Computed values

Q: What does r2SCAN+U give for TlCuO (thallium copper oxide) (R3̄c)?
A: The net spin moment is 0.00 μB/atom.

Task: estimate the phonons alone in PBEsol, at 300 K result for NaCaNi2H6 (Fm-3m).
Answer: electron MFP at 300 K 73.9 nm

Task: estimate the r²SCAN result for Ga₄Si₃P₃N₁₃ (P4̄3n).
Answer: density ρ 4.10 g cm⁻³, formation energy with respect to competing phases 48 meV/atom and E_coh 5.04 eV per atom

Task: estimate the HSE result for CaGa2O4 (P21/c).
Answer: calculated bandgap 4.71 eV

Task: estimate the r²SCAN result for Li₃MgHf₈Zr₄N₁₆ (P4/mmm).
Answer: net spin moment 0.00 μB/atom

Q: What does strained cells' levels (r2SCAN, without spin-orbit coupling) give for AgCu₂Sc₃Se₆ (silver copper scandium selenide) (C2/m)?
A: The deformation potential constant E_1 for electrons is 1.1 eV.

Q: What does r²SCAN give for the (011) surface of MgAlSiP3 (C2221)?
A: The surface energy is 0.93 J/m2.

Q: What does Boltzmann equation in r2SCAN give for Al₆TeO₁₂ (P3̄1c) (temperature: 300)?
A: The average lattice thermal conductivity at 300 K from the Boltzmann transport equation with r2SCAN is 19.17 W/(m·K), the smallest principal value of the lattice thermal conductivity tensor at 300 K calculated with the r²SCAN functional is 19.1 W/(m·K), the ratio of maximum to minimum directional lattice thermal conductivity at 300 K from the Boltzmann transport equation with the r2SCAN functional is 1.02, the mean relative phonon linewidth at 300 K (BTE, r2SCAN) is 0.70 % and the proportion of κ_L due to wave-like phonon tunnelling at 300 K (Boltzmann equation, r2SCAN) is 4.50 %.

Q: What does GGA-PBEsol give for Al₂₀Si₄P₁₅ (Pmma)?
A: The incompressibility is 82 GPa.

Task: estimate the HSE result for Cs₂I₄O₁₁ (P2₁).
Answer: calculated minimum direct energy gap 4.40 eV, calculated electronic band gap E_g with SOC included 4.33 eV, density ρ 4.72 g cm⁻³ and formation energy with respect to competing phases 6 meV/atom

Q: What does derived from AMSET without the carriers' screening of phonons (r2SCAN's bands fitted to HSE06's, with spin-orbit coupling), and from the phonons' Boltzmann equation (r2SCAN) give for BaThP2 (R-3m) (temperature: 300)?
A: The peak n-type ZT at 600 K with the lattice thermal conductivity scaled from 300 K is 0.25.

Task: estimate the r²SCAN result for Sc₇Ni₂Ga intermetallic (Cmc2₁).
Answer: formation energy per atom -0.31 eV per atom